AlAs (110) (14.1 Å slab) was studied in WC, where its ionization energy equals 5.26 eV. Experimentally, AlAs (F-43m) has an ionisation energy of 6 eV.
NiAs-type NiTe (11-20) (4.0 Å slab) was studied in GGA-PBEsol, where its nearest-neighbor distance averaged over all atoms equals 2.488 Å, its geometric slab thickness excluding atomic radii equals 2.493 Å and its smallest interatomic separation equals 2.488 Å.